With PET-OMat-S (machine-learned potential), we obtain for monoclinic BiMg3I3 (No. 6) a bulk modulus K of 11 GPa.
Calculations on cubic AuZrMgLi (No. 216) with PBEsol yield a bulk modulus K of 94 GPa.
Calculations on tetragonal NbMgSb (No. 129) with PET-OMAD-S (machine-learned potential) (remark: doubtful: the cell is unstable against strain in DFT) yield a bulk modulus K of 81 GPa.
Calculations on trigonal InCdMoF6 (No. 149) with PBEsol yield a bulk modulus K of 30 GPa.
With SevenNet-l3i5 (machine-learned potential), we obtain for orthorhombic Mn6Ta3Zr2Hf (No. 65) a bulk modulus K of 172 GPa.
Calculations on monoclinic PdCsBr3 (No. 12) with PET-OMat-S (machine-learned potential) yield a bulk modulus K of 6 GPa.
Calculations on hexagonal RhCaP (No. 194) with PBEsol yield a bulk modulus K of 98 GPa.
Calculations on orthorhombic Pd3Ir3Ge2Si (No. 38) with MACE-MPA-0 (machine-learned potential) (remark: doubtful: the cell is unstable against strain in DFT) yield a bulk modulus K of 204 GPa.